Calculated properties

Compound; Space group; System; Functional; Remark; Result
Ni2Co3Si10; No. 12; (001) surface plane, 8.0-Å-thick slab; r²SCAN; -; work function Φ 5.15 eV
B11SiAs2; No. 1; dopants far apart; PET-MAD-S 1.6+D3(BJ) (machine-learned potential); doubtful: the cells may differ in a second way, such as a distortion that only some of them made, so their differences needn't come from the stated change; pairwise interaction energy ΔE_int (positive = repulsive) 1.577 eV